DFT results

K2Th2S5 (#64) by r²SCAN+rVV10 with the gap of HSE06, with independent particles -> extinction coefficient k of the film at 193 nm 1.41, Re(ñ) of the film at 193 nm 2.33
Sc2GeP (#141) by r²SCAN, with independent particles -> extinction coefficient k of the film at 193 nm 1.74, Re(ñ) of the film at 193 nm 1.59
α-LiFeO2-type lithium indium oxide by r²SCAN with the gap of HSE06, with independent particles -> extinction coefficient k of the film at 193 nm 0.46, Re(ñ) of the film at 193 nm 2.19
Mg6Rh5 (#139) by r²SCAN, with independent particles -> extinction coefficient k of the film at 193 nm 1.41, Re(ñ) of the film at 193 nm 1.01
AsTeSe3 (#11) by r²SCAN+rVV10, with independent particles -> extinction coefficient k of the film at 193 nm 1.22, Re(ñ) of the film at 193 nm 1.06
Y2Sc3Rh2 (#12) by r²SCAN, with independent particles -> extinction coefficient k of the film at 193 nm 1.79, Re(ñ) of the film at 193 nm 1.21, thickness giving an optical density (OD) of 3 at a wavelength of 193 nm 62 nm
ZrMn6Ge6 (#191) by r²SCAN, with independent particles -> extinction coefficient k of the film at 193 nm 2.62, Re(ñ) of the film at 193 nm 1.82, thickness giving an optical density (OD) of 3 at a wavelength of 193 nm 40 nm
Mg3Rh3Sn (R3m) by r²SCAN, with independent particles -> extinction coefficient k of the film at 193 nm 1.34, Re(ñ) of the film at 193 nm 1.38
Sm3Co6Sn5 (#71) by r²SCAN, with independent particles -> extinction coefficient k of the film at 193 nm 2.34, Re(ñ) of the film at 193 nm 1.57, thickness giving an optical density (OD) of 3 at a wavelength of 193 nm 46 nm
CaGdO2 (#166) by r²SCAN, with independent particles -> extinction coefficient k of the film at 193 nm 0.57, Re(ñ) of the film at 193 nm 2.12, thickness giving an optical density (OD) of 3 at a wavelength of 193 nm 183 nm
CoPdSb2 (P-3m1) by r²SCAN+rVV10, with independent particles -> extinction coefficient k of the film at 193 nm 1.95, Re(ñ) of the film at 193 nm 1.27
LaHf2Ir2 (#139) by r²SCAN, with independent particles -> extinction coefficient k of the film at 193 nm 2.22, Re(ñ) of the film at 193 nm 1.45, thickness giving an optical density (OD) of 3 at a wavelength of 193 nm 49 nm
Sr3CaPt (#8) by r²SCAN, with independent particles -> extinction coefficient k of the film at 193 nm 1.05, Re(ñ) of the film at 193 nm 0.96, thickness giving an optical density (OD) of 3 at a wavelength of 193 nm 106 nm
TaNb2Al (#65) by r²SCAN, with independent particles -> extinction coefficient k of the film at 193 nm 2.74, Re(ñ) of the film at 193 nm 1.38, thickness giving an optical density (OD) of 3 at a wavelength of 193 nm 40 nm
Na3Pd2O4 (Cmcm) by r²SCAN with the gap of HSE06, with independent particles -> extinction coefficient k of the film at 193 nm 1.24, Re(ñ) of the film at 193 nm 1.96, thickness giving an optical density (OD) of 3 at a wavelength of 193 nm 85 nm
gamma2-Mn5Al8 by r²SCAN, with independent particles -> extinction coefficient k of the film at 193 nm 2.61, Re(ñ) of the film at 193 nm 1.03, thickness giving an optical density (OD) of 3 at a wavelength of 193 nm 43 nm
MnRh4In3 (#229) by r²SCAN, with independent particles -> extinction coefficient k of the film at 193 nm 1.65, Re(ñ) of the film at 193 nm 1.92, thickness giving an optical density (OD) of 3 at a wavelength of 193 nm 64 nm
fluorite-type PtGa2 (Fm-3m) by r²SCAN, with independent particles -> extinction coefficient k of the film at 193 nm 1.56, Re(ñ) of the film at 193 nm 1.59
MnCo2In2 (#71) by r²SCAN, with independent particles -> extinction coefficient k of the film at 193 nm 2.26, Re(ñ) of the film at 193 nm 1.31, thickness giving an optical density (OD) of 3 at a wavelength of 193 nm 49 nm
LaPd2Si (#63) by r²SCAN, with independent particles -> extinction coefficient k of the film at 193 nm 1.67, Re(ñ) of the film at 193 nm 1.40, thickness giving an optical density (OD) of 3 at a wavelength of 193 nm 66 nm
Cd2InBi5 (#8) by r²SCAN+rVV10, with independent particles -> extinction coefficient k of the film at 193 nm 1.93, Re(ñ) of the film at 193 nm 0.49
kieserite-type NiSeO4·H2O by r²SCAN+U with the gap of HSE06, with independent particles -> extinction coefficient k of the film at 193 nm 0.33, Re(ñ) of the film at 193 nm 2.31
ScTaPt6 (#123) by r²SCAN, with independent particles -> extinction coefficient k of the film at 193 nm 2.12, Re(ñ) of the film at 193 nm 1.34
rutile ruthenium dioxide by r²SCAN, with independent particles -> extinction coefficient k of the film at 193 nm 1.29, Re(ñ) of the film at 193 nm 2.11, thickness giving an optical density (OD) of 3 at a wavelength of 193 nm 82 nm
MgNi2Sn (#225) by r²SCAN, with independent particles -> extinction coefficient k of the film at 193 nm 2.50, Re(ñ) of the film at 193 nm 1.66, thickness giving an optical density (OD) of 3 at a wavelength of 193 nm 43 nm
ilmenite-type manganese metastannate (#148) by r²SCAN+U with the gap of HSE06, with independent particles -> extinction coefficient k of the film at 193 nm 0.50, Re(ñ) of the film at 193 nm 2.15
NdCu3Fe4O12 (#204) by r²SCAN+U with the gap of HSE06, with independent particles -> extinction coefficient k of the film at 193 nm 1.01, Re(ñ) of the film at 193 nm 1.02
Mg3Pd4Bi (R-3m) by r²SCAN+rVV10, with independent particles -> extinction coefficient k of the film at 193 nm 1.44, Re(ñ) of the film at 193 nm 1.28, thickness giving an optical density (OD) of 3 at a wavelength of 193 nm 77 nm
BaLaSn (#139) by r²SCAN, with independent particles -> extinction coefficient k of the film at 193 nm 1.82, Re(ñ) of the film at 193 nm 0.76, thickness giving an optical density (OD) of 3 at a wavelength of 193 nm 63 nm
Bi2Sb2Se3 (#166) by r²SCAN+D4, with independent particles -> extinction coefficient k of the film at 193 nm 1.58, Re(ñ) of the film at 193 nm 0.82
delafossite AgScO2 (#166) by r²SCAN with the gap of HSE06, with independent particles -> extinction coefficient k of the film at 193 nm 1.12, Re(ñ) of the film at 193 nm 2.07
β-manganese monoboride by r²SCAN, with independent particles -> extinction coefficient k of the film at 193 nm 2.00, Re(ñ) of the film at 193 nm 1.92, thickness giving an optical density (OD) of 3 at a wavelength of 193 nm 53 nm